Calculated properties

- S$_2$Se$_2$VW, nanosheet: DFT-PBEsol mean distance to the nearest neighbour 2.387 Å, height between the outermost atoms 3.356 Å, lattice constant a 3.210 Å, lattice constant b 5.561 Å, mean distance from S to its 3 nearest neighbours 2.355 Å, mean distance from Se to its 3 nearest neighbours 2.499 Å
- Ta2NbGe4Si2 [C222], (001) surface, 13.4 Å film: DFT-PBEsol work function 4.37 eV